With r2SCAN+D3(BJ), we obtain for AlInGa6As8 (Pm) (remark: doubtful: it includes the strain energy of another functional's geometry) a mixing energy relative to InGa3As4 and AlGa3As4 in the R3m structure of -1.823 meV atom⁻¹.